Computed values

ordered In0.25Ga0.75Se0.75S0.25 [P3m1, No. 156] by r2SCAN+rVV10 => C13 11.17 GPa, C33 33.22 GPa, C44 10.02 GPa
ordered Sn0.5Si1.5GeC [Pm, No. 6] by MS2 => density of states N(E) averaged over approximately EF ± 0.2 eV 0.221 states/eV per atom
praseodymium vanadium niobium oxide (PrVNbO6) [C2, No. 5] by PBE+U => lattice parameter a 11.14 angstrom, b lattice parameter 8.850 angstrom, c 5.320 angstrom, conventional unit-cell parameter β 115.0 degrees
3R-TaSe2 by r2SCAN+rVV10 => density of states N(E) averaged over approximately EF ± 0.2 eV 0.747 states/eV per atom, average Fermi velocity 2.784 10⁵ m/s
Na3CoF6 [P21/c] by PBE+U => maximum atom-resolved spin moment 3.270 μB
PtGeO2 [P4mm, No. 99] by rev-vdW-DF2 => mass per unit volume 8.922 g/cm³, average nearest-neighbor distance 2.076 angstrom, lattice parameter a 3.925 angstrom, c 3.620 angstrom, mean distance d_avg of the 4 nearest atoms from the Pt site 2.020 angstrom
lead gallium niobium oxide (Pb2GaNbO6) [Amm2, No. 38] by DFT-r2SCAN => calculated lowest direct band-gap energy E_dir 2.386 eV
calcium cadmium arsenide (CaCd2As2) [P-3m1, No. 164], at the lattice parameters of CaCd2P2 by B3LYP => calculated lowest direct band-gap energy E_dir 1.772 eV
Pt-Au compound PtAu [Pm-3m, No. 221] by DFT-PBE (remark: doubtful: it includes the strain energy of another functional's geometry) => ΔE relative to Pm 59.83 meV per atom
AlBNP [P3m1, No. 156] by DFT-r2SCAN => calculated bandgap 1.56 eV
MnZnAsF [P3m1, No. 156], at p = 6 GPa by DFT-r2SCAN => density of states N(E) averaged over approximately EF ± 0.2 eV 0.113 states/eV per atom, degree of spin polarisation around EF 44.24 %, maximum atom-resolved spin moment 4.147 μB
ordered NiSi0.25Ge0.75 [Pm, No. 6], (001)-plane biaxial strain: +1% by PET-OMAD-S (machine-learned potential) => mean atomic volume 12.9 Å3/atom
zinc-blende GaAs [F-43m, No. 216] by DFT-r2SCAN => bulk modulus B 74 GPa; vs experiment: bulk modulus 75.5 GPa (zincblende, 300 K)
magnesium cobalt manganese oxide (Mg3Co3MnO8) [R-3m, No. 166] by PBE+U => magnetic moment 0.40 μB per atom
ordered BaHg0.5Zn0.5O2 [P4/mmm, No. 123], (001)-plane biaxial strain: +1% by MACE-MPA-0 (machine-learned potential) (remark: without LO-TO splitting) => highest optical phonon frequency at Γ 599 cm^-1
potassium copper nickel fluoride (KCu2NiF7) [C2/c, No. 15] by PBE+U => maximum atom-resolved spin moment 1.840 μB
La2Ti2O7 [Cmc21], -1.5% biaxial strain in the (010) plane, other dimensions held by DFT-PBEsol => calculated bandgap 2.80 eV; vs experiment: unstrained La2Ti2O7 (P21): optical gap 4.0 eV
luzonite-type In3GaAs4 [P-43m] by PET-MAD-S 1.6 (machine-learned potential) => mean atomic volume 27.0 Å3/atom
hafnium titanium nitride (HfTi2N3) [P-3m1, No. 164] by PW91 (remark: doubtful: it includes the strain energy of another functional's geometry) => enthalpy of formation -1.75 eV/atom
Au-Ag-Sn compound AuAgSn2 [P-3m1, No. 164] by LAK => calculated bandgap 0.00 eV
Fe2CoNi [P4mm] by MEAM (force field) => lowest optical phonon frequency at Γ (imaginary shown as negative) 74.37 cm^-1
ScNbC2 [P4/mmm] by DFT-r2SCAN (remark: without LO-TO splitting) => highest optical phonon frequency at Γ 623 cm^-1
aluminum zirconium nitride (AlZrN2) [P-3m1, No. 164] by PET-OMat-S (machine-learned potential) => enthalpy of formation -1.19 eV/atom
VWS2Se2 [P3m1, No. 156] by DFT (LDA) (remark: doubtful) => mean atomic volume 17.7 Å3/atom